DFT (PBEsol) predicts that 2H-CuScO2 (remark: without LO-TO splitting) has a maximum zone-center phonon frequency (no LO-TO splitting) of 740 cm-1.

EAM (force field) gives NiPd7 (Fm-3m, #225) a longitudinal wave speed cL in a polycrystal of 4.748 km/s, a transverse wave speed cT in a polycrystalline solid of 2.123 km/s and a Debye temperature from elastic constants of 293.3 K.

DFT (PBEsol) gives HfTaW2C4 (Cmmm) a bulk modulus B0 of 341 GPa.

vdW-DF gives MoLiCl6 (R-3, #148) a total magnetic moment per atom of 0.12 μB per atom.

DFT (PBEsol) predicts that Cu3PS4 (Pmn21, #31) (+1.6% biaxial strain in the (001) plane, other dimensions held) has a lowest ω_opt(Γ) (< 0 if imaginary) of 67.30 cm-1.

HSE06 hybrid DFT gives Au2AgRbSe2 (C2/m, #12) a calculated band gap of 2.07 eV.

DFT (PBEsol) predicts that Ge3Si11 (R3m, #160) has an effective mass of electrons of 0.26 m0.

DFT-LDA predicts that VHfI6 (P-31m, #162) (remark: not the ground state) has a lowest ω_opt(Γ) (< 0 if imaginary) of 45.17 cm-1.